We ran HSE06 with spin–orbit coupling on hole carriers in silver gallium ditelluride (space group #115) and found that its Seebeck coefficient (1e+18 cm⁻³ doping, 300 K) is 307 μV/K, its Seebeck coefficient (1e+19 cm⁻³ doping, 300 K) is 161 μV/K, its Seebeck coefficient (1e+20 cm⁻³ doping, 300 K) is 91 μV/K and its Seebeck coefficient (1e+21 cm⁻³ doping, 300 K) is 32 μV/K.